Simulation summary

HSE06 run on monoclinic TiVGeSi3 in C2 finished: calculated band-gap energy = 0.00 eV